Computed values

AlN:Sc (33.3 cat%), layered hexagonal structure with the layers fixed flat, εxx = εyy = +2% referred to the wurtzite phase's (0001) plane, one SQS realization, Al32Sc16N48 by r2SCAN+rVV10 → ECN(Al) 4.0, average bond length lav of Al 1.914 Å, ECN(Sc) 4.6, average bond length lav of Sc 2.073 Å, ECN(N) 4.1, average bond length lav of N 1.959 Å
asymmetric 44.4° grain boundary (1 -11 5)/(-1 -1 1) (Σ21) in fcc Al by r2SCAN meta-GGA → V_exc per unit area 0.37 Å, minimum Al-Al distance 2.62 Å
amorphous SiO2 surface with an OH density of 4.1 nm⁻², methoxo(methyl)bis(methylcyclopentadienyl)hafnium adsorbed on a full inhibitor layer of butylphosphonic acid (bound by BuPO3H2 + OH* → PC4H10O3* + H2O; 3.4 per nm²), less one molecule per cell,, 1.45 nm² supercell by optB88-vdW//r2SCAN+rVV10 (remark: not checked against measurements; a better pose may have been missed; one patch of a glass that a learned potential made; the slab has a lower form) → molecular adsorption energy, E(surface + molecule) − E(surface) − E(molecule) -1.28 eV
initial complex of Al(CH3)2Cl with BH3 on the gas-phase ligand-exchange pathway to AlH(CH3)Cl + BH2CH3, in the singlet electronic state by ωB97X-D3(BJ) → entropy difference ΔS vs. free reactants (298 K, 1 bar) -149.8 J/(mol K), additional inter-reactant Al–B bond distance 2.44 Å, bond order (Mayer) of the additional Al···B bonding interaction between the reactants 0.17, additional inter-reactant Cl–B bond distance 1.99 Å, bond order (Mayer) of the additional Cl···B bonding interaction between the reactants 0.67, sum of Hirshfeld charges on the atoms of the first reactant 0.17 e
Al–Br scission in adsorbed Al(CH3CH(CH2)CH3)3Br yielding surface-bound Al(CH3CH(CH2)CH3)3 and Br fragments on Al-terminated γ-TiAl(110) by RPBE//rev-vdW-DF2 (remark: this method puts whole depositions too far uphill) → reaction energy E_rxn, non-interacting separate adsorbates 0.39 eV
Si0.5Ge0.5(100) with OH on each dimer's Si and H on its Ge, on alternate sides of the row, with adsorbed AsH3, not dissociated, surface concentration 0.82E14 cm-2 by r2SCAN+rVV10 (remark: one random arrangement of the alloy) → minimum non-bonding separation of adsorbate As from surface O 3.06 Å, maximum change in As–H bond length upon adsorption 0.013 Å
splitting of RhF(g) into atomic rhodium and atomic fluorine by ωB97M-V//ωB97X-D3(BJ) (remark: not checked against measurements; a ground state's spin is unsure; an atom's spin-orbit lowering may be too small) → BDE at 0 K 4.23 eV
amorphous InGaZnO4, Zn atom (neighbours O at 1.89 and 1.99 Å; H at 1.57 Å; nearest metal Zn at 2.94 Å; 1.57 Å from the defect) at an O vacancy holding one H (charge +1; as H on metal; the missing O was bonded to 1 Ga and 2 Zn; nearest metals Zn at 1.8 Å, Zn at 2.6 Å, Ga at 3.5 Å, Zn at 3.6 Å and Zn at 3.6 Å) by LAK on r2SCAN geometries (remark: such values missed their lab check; a learned potential made the glass; includes a lasting rearrangement of the glass) → QCC C_Q for Zn-67 54.3 MHz, EFG tensor asymmetry 0.50
w-AlN:Lu with Lu at 16.7% of cation sites, (0001) film, εxx = εyy = -2%, single SQS cell (Al40Lu8N48) by r2SCAN meta-GGA (remark: the same calculation in r2SCAN+rVV10 missed its lab check) → kt2 (electromechanical coupling) 5.4 %
glassy HfO2, reaction Hf-O + HF → Hf-F + H-O of one molecule with one Hf-O bond, one typical site: 2.25 Å bond, attacked Hf with 7 O neighbors, leaving O with 4 Hf neighbors, angles to the bond 94°, 102° and 125° by PBE0-D3(BJ) on r2SCAN+rVV10 geometries (remark: a learned potential made the glass) → computed zone-center band gap of the bare supercell before adding the molecule 6.44 eV
Si2N2O (Cmc2_1, #36), oxygen divacancy (V(O)–V(O)), charge +1, spin 1/2, about Cs symmetry, nucleus: N with 3 Si at 1.70 to 1.75 Å, 1.7 Å from the atom with the most spin, mean of 2 alike by DD-PBE0 on HSE06 geometries (remark: this charge is never the stable one) → ¹⁴N isotropic hyperfine coupling constant 17.5 MHz, ¹⁴N anisotropic hyperfine constant b (A∥ = a + 2b) 2.85 MHz, ¹⁴N nuclear quadrupole coupling constant -2.23 MHz, atomic spin population (Voronoi partitioning) 0.055 electrons
(10-10) face of AlN with no preadsorbed species, etch step *AlCl + HCl(g) → *AlCl-Cl + H (on 1 N) (HCl splitting its H-Cl bond; once the site has reacted with 1 HCl), 0.93 nm² surface cell by HSE06-D3(BJ)//r2SCAN+rVV10 → computed E_gap (thin slab, incl. surface states, before reaction) 3.78 eV, slab HOMO energy vs. vacuum before the reaction step -6.76 eV, slab conduction band minimum (CBM) including surface states, relative to vacuum, before reaction -2.98 eV
a regular Zn-O bond near the interface of amorphous HfO2 on amorphous InGaZnO4, 0.4 Å into the amorphous HfO2 from interface 1, total charge 0, reaction: Zn-O + H2O → Zn-OH + H-O by r2SCAN+rVV10 + transition-state theory with a kT/h prefactor (remark: one path at one site in one model; not checked against measurements) → lg(kf/s⁻¹), ZPE-corrected, at 125 °C -2.4, lg(kf/s⁻¹), ZPE-corrected, at 400 °C 4.1, common logarithm of the zero-point-corrected back-reaction rate in s⁻¹ at 125 °C -4.4, common logarithm of the zero-point-corrected back-reaction rate in s⁻¹ at 400 °C 2.9
C interstitial at the 48.9° asymmetric Σ51 (1 -4 0)/(-10 -2 7) grain boundary in bcc Mo, 123 sites prescreened with a machine-learned potential, this one at rank 24 from the most stable, 0.81 solute atoms per square nanometre by r2SCAN meta-GGA (remark: not checked against measurements) → segregation energy E_seg, referenced to the lowest-energy site in bulk Mo (negative means segregation is favorable) -1.83 eV
4H-SiC, interstitial Ta atom (Ta(i)), 4H polytype, charge 0, spin 1/2, about C3v symmetry, nucleus: Si with 4 C at 1.86 to 2.00 Å and 1 Ta at 2.47 Å, 2.47 Å from the atom with the most spin, mean of 3 alike by HSE06 hybrid DFT (remark: the isotropic part lacks core polarization) → ²⁹Si Fermi contact term 6.86 MHz, anisotropic HF interaction constant b for ²⁹Si (defined by A∥ = a + 2b) -1.49 MHz
gaseous WFCl5⁻, doublet, anion of: pentachlorofluorotungsten by ωB97X-D3(BJ) → interatomic distance d(W-F) 1.850 Å, distance from the W centre to the nearest ligand Cl atom 2.304 Å, maximum centre-to-ligand W–Cl distance 2.344 Å, θ_min(Cl–W–Cl) 90 deg, maximum bond angle θ(Cl-W-Cl) 179 deg, narrowest Cl–W–F angle 89 deg
C diffusion along the coincidence interface of Rh(111) with Al-terminated α-Al2O3(0001), matched at 3:1 surface cells, rotated by 30°, Al2O3 strained by -2.2% and -2.2% by DFT (PBEsol) (remark: the same calculation in r2SCAN missed its lab check; an idealized interface; the cell's two interfaces act on each other across the thin layer) → substitutional C energy relative to the most stable C site there 0.44 eV, relative energy of interstitial C, referenced to the most stable C state there 0.00 eV
the gas-phase reaction HfH3 → HfH2 + H by ωB97M-V//PBE0-D3(BJ) (remark: not checked against measurements; spin-contaminated) → bond dissociation energy at 298 K (as an enthalpy) 310.1 kJ/mol, free energy change ΔG for the reaction at 298 K, 1 bar 280 kJ/mol, free energy change ΔG for the reaction at 500 K, 1 bar 260 kJ/mol, free energy change ΔG for the reaction at 700 K, 1 bar 239 kJ/mol
gas-phase reaction SeH2 + NH3 → SeH(NH2) + H2 by CCSD(T)//PBE0-D3(BJ) (remark: not checked against measurements; the barrier from the reactants' complex may be much higher) → single-step enthalpy of the transition state relative to separated reactants at 298 K 312.6 kJ/mol
H⁻ production by DEA to gas-phase GeHF2Cl with GeF2Cl as the neutral fragment by CCSD(T)//ωB97X-D3(BJ) (remark: not checked against measurements) → thermodynamic threshold energy at 0 K 2.88 eV
reaction ZnCl2(C2H4)(g) → ZnCl(C2H4)(g) + Cl(g) by CCSD(T)//ωB97X-D3(BJ) (remark: not checked against measurements) → BDE at 0 K 4.30 eV
1st TS of Si-O scission in SiO2 wet etching (etchant NH3, water solvent, cluster model Si(OSiH3)2F-OSiH3), 3 further explicit waters, etchant at 1 mol/L, associative path; at this point: Si-N forms by ωB97M-V/SMD//B3LYP-D4 → Si-O WBO (bond to leaving group) 0.70, IAO partial charge of the central Si 1.94 e, partial charge on the leaving oxygen from intrinsic atomic orbital analysis -1.00 e, Wiberg bond index of the forming Si–N bond 0.18
non-polar orthorhombic (Pbcn) HfO2 with Al on 12.5% of the cation sites, Ce on 6.25% of the cation sites and compensating vacancies on 3.12% of the O sites, stress-free, one quasi-random Hf26Al4Ce2O62 cell by r2SCAN+rVV10 (remark: not checked against measurements) → pseudocubic short-axis length 4.913 Å, intermediate pseudocubic lattice parameter 5.165 Å, max(apc, bpc, cpc) 5.575 Å
TiSi2 (Fddd), free-standing 0.64 nm thick (001) film, with a the shortest axis and c the longest, 3 atomic layers, with 5.1 Cl atoms/nm² adsorbed in an ordered layer on the top face, 300 K, current along [1-10] by PBEsol on rescaled r2SCAN geometries (remark: not checked against measurements) → ballistic Landauer conductance per unit width at μ − EF = -0.2 eV 3.22 G₀/nm, ballistic Landauer conductance per unit width at μ − EF = -0.1 eV 4.15 G₀/nm, ballistic Landauer conductance per unit width at μ − EF = +0.1 eV 5.15 G₀/nm, ballistic Landauer conductance per unit width at μ − EF = +0.2 eV 4.99 G₀/nm